{"compound": "monoclinic SnPt2S2Se4", "space_group": "C2/m", "method": "r²SCAN+D3(BJ)", "lowest optical phonon at the zone centre (negative if imaginary) [cm⁻¹]": 72.05}
{"compound": "NaYIn2Cl6", "space_group": "R3", "method": "SevenNet-0 (machine-learned potential)", "lowest optical phonon at the zone centre (negative if imaginary) [cm⁻¹]": 29.81}
{"compound": "monoclinic TiSe2Br2", "space_group": "C2/m", "method": "BEEF-vdW", "lowest optical phonon at the zone centre (negative if imaginary) [cm⁻¹]": 51.65}
{"compound": "monoclinic FrAu2CuSe2", "space_group": "C2/m", "system": "+1% strain applied along the [010] axis", "method": "PBEsol", "lowest optical phonon at the zone centre (negative if imaginary) [cm⁻¹]": 34.27}